Computed values

| Crystal | Symmetry | Functional | Cell volume per atom [Å3/atom] |
|---|---|---|---|
| PtAu3Al4 | R3 | r²SCAN | 15.9 |